First-principles data

SevenNet-l3i5 (machine-learned potential) gives rhombohedral PtAg3Ga4 (R3) a volume per atom of 17.1 A^3/atom.